Calculated properties

| Crystal | Symmetry | Case | Functional | Remark | ΔE_sub [eV] |
|---|---|---|---|---|---|
| CuSbTe | P2₁3 | substitutional P on the Te site, 1 in 8 | r2SCAN meta-GGA | - | 0.49 |
| Ta | Im3̄m | substitutional Sc dopant, 1 in 32 | PET-OMat-S (machine-learned potential) | - | 0.94 |
| Hf₅S₄Se₆ | P1̄ | substitutional Cl on the S site (site 2 of 2), 1 in 8 | HSE06+D3(BJ) | doubtful: it includes the strain energy of another functional's geometry | 0.26 |
| LaPd₇ | Fm3̄m | substitutional Y on the La site, 1 in 4 | DFT (PBEsol) | - | -0.33 |
| Zr5BSn3 | P63/mcm | Bi substituting for Sn, 1 in 12 | OFR2 | doubtful: it includes the strain energy of another functional's geometry | 0.30 |
| Y₄AgIn | P4/mmm | substitutional Pt on the Ag site, 1 in 4 | MS-PBEl | doubtful: it includes the strain energy of another functional's geometry | -1.65 |
| Hf₅Sn₄ | P6₃/mcm | substitutional Ga on the Sn site (8-fold site), 1 in 16 | DFT (PBEsol) | - | -0.68 |
| Hf₄PdGa | P4/mcc | substitutional Au on the Pd site, 1 in 4 | PET-OMat-S (machine-learned potential) | - | 0.44 |
| Zn₅SSe₂Te₂ | Cm | substitutional P on the Se site (site 1 of 2), 1 in 6 | PET-MAD-S 1.6 (machine-learned potential) | - | 1.43 |
| Ag2CdSiSe3Te | Cm | Hg substituting for Cd, 1 in 4 | DFT-LDA | doubtful: it includes the strain energy of another functional's geometry | 0.57 |
| AuCuSn₂ | P1̄ | substitutional Sb on the Sn site (site 3 of 3), 1 in 12 | r2SCAN meta-GGA | - | 0.17 |
| KNa₂SbCl₆ | R3 | substitutional Sr on the Na site (site 1 of 2), 1 in 8 | HSE06 hybrid DFT | doubtful: it includes the strain energy of another functional's geometry | -0.48 |
| RbK4CuO2Se | P4/mmm | Ba substituting for Rb, 1 in 4 | r2SCAN meta-GGA | - | -0.64 |
| BaCu₆SeTe₆ | P2 | substitutional Sb on the Te site (site 2 of 4), 1 in 12 | r²SCAN+SOC | doubtful: it includes the strain energy of another functional's geometry | 0.80 |
| Cd₃SSeTe | Cc | substitutional Br on the Te site, 1 in 6 | HSE06 hybrid DFT | doubtful: it includes the strain energy of another functional's geometry | 0.56 |
| MoReSn₂S₈ | P1 | substitutional Ge on the Sn site (site 1 of 2), 1 in 6 | PET-MAD-S 1.6 (machine-learned potential) | doubtful: it includes the strain energy of another functional's geometry | 0.42 |
| Mo₃VS₆Se₂ | Imm2 | substitutional As on the Se site, 1 in 4 | rVV10 | - | 1.43 |
| CdHgS₂ | Pna2₁ | substitutional P on the S site (site 2 of 2), 1 in 16 | MACE-MPA-0 (machine-learned potential) | - | 1.13 |
| Mg₂ScZn | P4mm | substitutional Al on the Zn site, 1 in 8 | HSE06 hybrid DFT | - | 0.05 |
| Zn₂In₂S₅ | R3m | substitutional Cd on the Zn site (site 1 of 2), 1 in 8 | optB88-vdW | doubtful: it includes the strain energy of another functional's geometry | 0.46 |
| KNaRu₂O₆ | C2/c | substitutional Cs on the K site, 1 in 4 | HSE06 hybrid DFT | not the ground state; doubtful: two programs disagree under PBEsol | 0.27 |
| Sr3Ir4Ga4 | I-42m | Ge substituting for Ga, 1 in 12 | DFT (PBEsol) | - | -0.29 |
| ZrCuSn | P6̄m2 | substitutional Pb on the Sn site, 1 in 12 | PET-OMAD-S (machine-learned potential) | - | 0.89 |
| 1T-PtS2 | P-3m1 | Ta substituting for Pt, 1 in 9 | HSE06 hybrid DFT | doubtful: it includes the strain energy of another functional's geometry | -1.10 |